Simulation summary

Within r²SCAN ΔSCF on HSE06 geometries, a Si atom (bonded to 4 O at 1.61 to 1.63 Å; 2.3 Å from the defect's centre; 4.2 Å into the amorphous SiO2 from the interface) at an O vacancy (charge +2; 6.2 Å into the amorphous SiO2 from the interface) in a stack of m-phase HfO2(001) on an amorphous SiO2 layer (remark: atoms' shifts narrowly missed their lab check; one small model of the interface; includes a wider rearrangement of the stack; not converged with the cell's size; the frozen core made Si's shifts 12% too large in test molecules) is found to have a Si 2p binding energy shift with respect to the same atom without the defect of 0.58 eV.